| Compound | Symmetry | Functional | Remark | Mixing energy relative to Ti3Pd3Ge2Si and Ti3Pt3Ge2Si in the P-62m structure [meV atom⁻¹] |
|---|---|---|---|---|
| orthorhombic Ti3Pd2PtGe2Si | #38 | DFT-LDA | doubtful: it includes the strain energy of another functional's geometry | -4.746 |
| orthorhombic Ti3PdPt2Ge2Si | #38 | r²SCAN | - | -5.226 |